* Fe₁₂SrO₁₉ in P6₃/mmc: HSE06+D3 (remark: D3 may have made this false) ΔE_f -1.87 eV atom⁻¹
* FeNbSb half-Heusler: revPBE ΔE_f -0.32 eV atom⁻¹